First-principles data

We ran HSE on C substituting for O, with H added, near the a-HfO₂/a-InGa₃Zn₂O₈ interface (within non-crystalline InGa₃Zn₂O₈, 6.8 Å from interface no. 2) (remark: one site in one model; a metastable level; includes a wider rearrangement of the stack; this method missed its lab check) and found that its transition level above valence band of amorphous InGa3Zn2O8 (+2/+1) is 1.45 eV and its transition level above valence band of amorphous InGa3Zn2O8 (0/-1) is 1.75 eV.